Calculated properties

PBEsol ΔSCF on r²SCAN+rVV10 geometries gives a Ti atom (in C6H15O3Ti; bonded to 3 O, and to 2 O of the surface) of the adsorbed product of the step O-Ti(OiPr)3* + H2O → O-Ti(OH)(OiPr)2* + iPrOH (earlier: Ti(OiPr)4 binds at O-H and loses OiPr as iPrOH) on hydroxylated anatase TiO2(001) surface (4.7 terminal OH/nm²) (surface coverage 0.78 nm⁻²) (remark: its lab check passed, but had no case like this; the real surface's full reconstruction is left out; the product may have lower forms; less sure for a transition metal in a compound) a binding energy offset of the titanium 2p3/2 photoemission peak from the substrate's own peak of -0.40 eV.